Calculated properties

Crystal	Case	Theory	Remark	Result
zincblende aluminum phosphide	B$_\text{i}$	HSE06	a lower state may be missing; this method missed its lab check	trap level E$_{t}$ − E$_{v}$ (+1/0) 1.76 eV; trap depth E$_{c}$ − E$_{t}$ (+1/0) 0.52 eV; trap level E$_{t}$ − E$_{v}$ (0/-1) 2.08 eV; trap depth E$_{c}$ − E$_{t}$ (0/-1) 0.20 eV
amorphous SiO$_{2}$ surface with OH at an areal density of 4.1 nm⁻²	Hf atom (in C9H24HfN3; bonded to 3 N, and to O of the surface) of the adsorbed product of the step O-H* + Hf(NEtMe)4 → O-Hf(NEtMe)3* + HNEtMe, surface coverage 0.69 nm⁻²	r2SCAN ΔSCF on r2SCAN+rVV10 geometries	its lab check passed, but had no case like this; one small patch, and a learned potential made the glass; the surface is metastable, as it has a lower form; its calibration, in a metal, may not carry over; the product may have lower forms; less sure for a transition metal in a compound	Hf 4f7/2 BE (vs. E$_{vac}$ of the adsorbate-free surface, one-point calibration to experiment) 21.19 eV
bare W(110)	reaction Hf(NMe2)4 → Hf(NMe2)3* + NMe2* (Hf(NMe2)4 = tetrakis(dimethylamido)hafnium) at a full inhibitor layer of pyrrole (bound by pyrrole → C4H4N* + ½ H2; 4.7 per nm²), less one molecule per cell,, 1.48 nm² cell, gas at 10 Pa	transition-state theory on r2SCAN+rVV10	not checked against measurements; with estimated vibrations	log10(A / s⁻¹) for the reaction from the adsorbed state at 250 °C 8.2; log10 of the rate constant from the adsorbed state in s⁻¹ at 250 °C -6.7
bare Ru(0001) surface	ordered monolayer of the thiol C11H22S (R-SH → RS* + ½ H2, R = undec-10-enyl), coverage 5.29 molecules nm⁻², 1 per surface cell	optB88-vdW on rev-vdW-DF2 geometries	not checked against measurements	per-molecule reaction energy ΔE$_{r}$ (from the uncoated surface and gaseous reactant, ΔE$_{r}$ < 0 favorable) -3.15 eV
YAG (YAG)	Ta$_\text{Y}$	DD-RSH-CAM	-	zero-phonon energy for hole capture at a centre of charge +1 4.51 eV; Franck–Condon shift for hole capture at charge +1 1.07 eV; mean phonon energy of the q → q + 1 hole-capture transition with q = +1 80 meV; lower-bound estimate of the Huang–Rhys parameter S for hole trapping in charge state +1 13.4; classical energy barrier for hole capture by multiphonon emission at charge +1 2.76 eV; emission peak energy for radiative hole capture in charge state +1 3.44 eV
PtSi(010), MnP structure type, smooth bare surface	primitive in-plane cell	r²SCAN	not checked against measurements	interband reflection fraction for electrons 0.10
wurtzite AlN with Lu on 16.7% of the cation sites	(0001) film at -2% biaxial strain, one quasi-random Al40Lu8N48 cell, uniform polarization reversal through the layered hexagonal structure	r²SCAN	not checked against measurements	ferroelectric switching barrier 537.0 meV per formula unit; relative energy of the reversed state (initial state = 0, dopants not redistributed) 4.0 meV per formula unit; ½ΔP on switching, c-axis component 132.2 μC/cm²
transition state in the aqueous cleavage of the Ge-H bond of GeH(GeH3)2-H (a cluster model of germanium) by HF	6 further explicit waters, etchant at 1 mol/L, direct path with no adduct; at this point: Ge-F forms, Ge-H breaks and H transfer	B3LYP-D4/C-PCM	-	Ge(central)–H(leaving) bond length 1.873 angstrom; magnitude of the imaginary frequency ν‡ 1091 cm^-1; d(Ge–F) of the forming bond 2.042 angstrom; angle θ between the incipient bond and the bond to the leaving group (LG) 176 °
dissociative electron ionisation of isolated Hf(SH)$_{3}$ (products: Hf(SH)$_{2}$, SH⁺, 2 e⁻)	-	ωB97M-V//ωB97X-D3(BJ)	not checked against measurements	thermochemical threshold at 0 K 14.18 eV
Mg and Ti co-doped wurtzite GaN (25% and 25% of cation sites, respectively)	fully relaxed, single Ga$_{24}$Mg$_{12}$Ti$_{12}$N$_{48}$ SQS, single domain	r2SCAN+rVV10	not checked against measurements	stress-form piezoelectric constant (e33) 1.36 C/m²; stress-form piezoelectric constant (e31) -0.44 C/m²; stress-form piezoelectric constant (e15) -0.21 C/m²; effective piezoelectric stress coefficient e$_{31}$,f of a clamped film -1.07 C/m²
aqueous cleavage of the Si-C bond of Si(OH)3-CH2OH (a cluster model of a low-k film, as made or after a plasma) by HF2⁻	3 additional explicit H₂O, etchant at 1 mol L⁻¹, associative reaction path	ωB97M-V/C-PCM//B3LYP-D4	this method missed its lab check; the change with temperature is unreliable; B3LYP-D4 and ωB97M-V disagree, so the saddle may be misplaced	log10 of the Eyring rate constant per bond (s⁻¹) at 80 °C and 1 M etchant -9.4
clean Rh(111) surface	C atom (in CHO2; bonded to 2 O, and to Rh of the surface) of reacted HCOOH (split into CHO2 (on Rh) and H (on Rh)), surface coverage 1.01 nm⁻²	r2SCAN ΔSCF on r2SCAN+rVV10 geometries	not checked against measurements; other products may be lower	C 1s core-level shift relative to C bonded to H and 2 O in gas-phase HCOOH, with the work function of the adsorbate-free surface added -3.74 eV; initial-state part of the C 1s shift (relative to C bonded to H and 2 O in gaseous HCOOH, after adding the adsorbate-free surface's work function) 0.74 eV; final-state (screening) part of the C 1s shift (relative to C bonded to H and 2 O in gaseous HCOOH, after adding the adsorbate-free surface's work function) -4.48 eV